Computed values

Within hybrid DFT (HSE06), LiTaIrAl (#216) is found to have a computed smallest direct band-gap energy Eg,dir of 2.06 eV, a density of 11.83 g/cc and a formation energy ΔEcp relative to the most competing phases of -157 meV/atom.
Within Boltzmann equation in PET-MAD, on a structure that the potential relaxed and DFT didn't, FeNiSb6 (#201) (temperature: 300, grain: 50) is found to have a directionally averaged lattice contribution to the thermal conductivity at 300 K (MLFF + BTE) of 6.80 W/mK, a κph at 300 K along the most thermally conductive direction, from the BTE using a machine learning potential (MLP) of 6.80 W/mK, a smallest eigenvalue of κ_lat (ML potential, phonon BTE, T = 300 K) of 6.80 W/mK, a MLIP-based Boltzmann-transport lattice thermal conductivity anisotropy (highest/lowest direction) at 300 K of 1.00, an isotropic average of κl at 300 K in the absence of isotopic disorder (MLFF-based Boltzmann transport calculation) of 6.85 W/mK and an average phonon linewidth-to-frequency ratio at 300 K from the Boltzmann transport equation with a machine-learned interatomic potential of 0.52 %. Measurements on Fe0.5Ni0.5Sb3 (alloy, skutterudite, Im-3) find a thermal conductivity of 3 W/(m K) (lattice part, approximate).
Within hybrid DFT (HSE06), CaMg2N2 (#164) is found to have a formation energy per atom of -0.82 eV/atom.
Within HSE06, intrinsic part, bands filled at 300 K, Li2PbSnBi6 (#160) is found to have an intrinsic spin Hall conductivity calculated with HSE06 of 510 ħ/e S/cm and a HSE06 spin Hall conductivity with spin polarization parallel to the spin current of 254 ħ/e S/cm.
Na2SnS3 (#12) was studied in Meep, on r2SCAN with the gap of HSE06, where its WGP extinction ratio at 193 nm equals 30.5 dB and its pass-axis transmittance of the wire grid at 193 nm equals 26 %.
A (001) slab of Ca3Mg5Zn10 (#9) was studied in DFT (r2SCAN), where its specific surface energy equals 0.88 J/m².
Within DFT (r2SCAN), TaWB2 (#26) is found to have a magnetic moment of 0.00 μB per atom.
Within the Boltzmann equation for a metal (on r2SCAN's electron-phonon coupling, with PBEsol's spin-orbit correction), NaSc2Te4 (#10) (spin-orbit: if heavy) is found to have a resistivity due to phonon scattering at 300 K, calculated with the r2SCAN functional and any correction for spin-orbit interaction of 53.48 μΩ cm, a smallest principal value of the phonon-limited resistivity tensor at 300 K of 41.81 μΩ cm, a ratio of the resistivity along the least conductive direction to that along the most conductive of 2.11, an electron mean free path λ at 300 K (r2SCAN, with any SOC correction) of 8.1 nm, a Drude momentum relaxation time of electrons at 300 K in r2SCAN, with any spin-orbit coupling correction included of 19.1 fs and a 300 K resistivity of 8-nm-wide square nanowires from r2SCAN, corrected for spin-orbit interaction where applicable of 66.6 μΩ cm.
Within DFT (r2SCAN), a (021) slab of orthorhombic CaVO3 (#62) (remark: perhaps lowered by a distortion) is found to have a specific surface energy of 1.07 J/m².
Within DFT (r2SCAN), TiAg2C (#139) is found to have an average volume per atom of 14.1 A^3/atom.
CuGeAsTe (#14) was studied in r2SCAN+rVV10, where its average volume per atom equals 24.1 A^3/atom.
CsNa2As4 (P4/mmm) was studied in DFT (r2SCAN), where its magnetic moment equals 0.00 μB per atom.